Simulation summary

formula; space group; system; theory; N(E) within ~0.4 eV of EF [states/eV per atom]
La10Ge3As3; P-62m; Si substituting for Ge, 1 in 6; DFT (r2SCAN); 0.925